Calculated properties

compound  space group  functional  remark  enthalpy of formation [eV atom⁻¹]  experiment
CdHgMg5S7  R3m  PET-OMAD-S+D3(BJ) (machine-learned potential)  -  -1.19  -
Cs2Sn2Br5Cl  Pmc21  PET-OMAD-S+D3(BJ) (machine-learned potential)  -  -1.50  -
ceria (cerium(IV) oxide)  -  r2SCAN  -  -3.72  formation enthalpy = -1088.7 kJ/mol, or -3.7612 eV/atom (298 K)
CoHf2  I4/mcm  LAK  -  -0.10  -
SnCuRhHf  F-43m  HSE06  -  -0.67  -
GaLiCs2Cl6  P-3m1  PET-OMat-S (machine-learned potential)  -  -1.82  -
MoMgSrRaO6  F-43m  HSE06  -  -2.59  -
TiMoRuPt  Ama2  rev-vdW-DF2  doubtful: it includes the strain energy of another functional's geometry  -0.33  -
magnesium silicon arsenide (MgSiAs2)  Cm  BEEF-vdW  -  -0.25  -
TiHfTe4  P2/m  r2SCAN+D3(BJ)  -  -0.89  -
Al2FeSi  P63/mmc  rMS-RPBEl  -  -0.29  -
Sn2Ca2AsP  P4mm  r2SCAN  -  -0.86  -
Ag2SrSiS3Se  P1  PET-MAD-S 1.6 (machine-learned potential)  -  -1.00  -
Sn5PbTe6  P-31m  LAK  -  -0.16  -
ZrCu2Se3  C2/m  AM05  doubtful: it includes the strain energy of another functional's geometry  -0.74  -
K2Na2ThS4  C2/m  HSE06  doubtful: it includes the strain energy of another functional's geometry  -1.62  -
TiCu4Te4  I-42m  BEEF-vdW  -  -0.29  -
CuNi2MnN  P4/mmm  RPA@PBEsol  not the ground state; doubtful: it includes the strain energy of another functional's geometry  -0.08  -
HgCd3MgO5  P1  r2SCAN+rVV10  -  -1.33  -
GaAl2Zr6C3  C2/m  BEEF-vdW  -  -0.69  -
RhIrCa  Imma  r2SCAN  -  -0.49  -
CdAuCsTe2  Cmme  r2SCAN+D3(BJ)  doubtful: it includes the strain energy of another functional's geometry  -0.68  -
InGa2AlAs4  Pmm2  r2SCAN  -  -0.47  -
Zn2Pt2CuLa  Cccm  r2SCAN  -  -0.72  -